Computed values

HSE06 on r2SCAN geometries predicts that a Zn atom (bonded to 4 O; 2.36 Å from the defect) at interstitial H (charge -1; as H on metal; nearest metals Ga at 1.6 Å, Zn at 2.4 Å, Ga at 3.3 Å, Zn at 3.4 Å and Zn at 3.5 Å) in InGaZnO₄ (amorphous, low density, 4.75 g/cm³) (remark: such values missed their lab check; a learned potential made the glass; usually not the lowest form at this charge) has a QCC C_Q for Zn-67 of -28.8 MHz.

HSE06 on r2SCAN geometries predicts that a Zn atom (bonded to 5 O at 1.98 to 2.29 Å) in a-In–Ga–Zn–O with cation ratio In:Ga:Zn = 5:1:6 (defect-free, quenched sample 3) (remark: such values missed their lab check; a learned potential made the glass) has a QCC C_Q for Zn-67 of 20.6 MHz.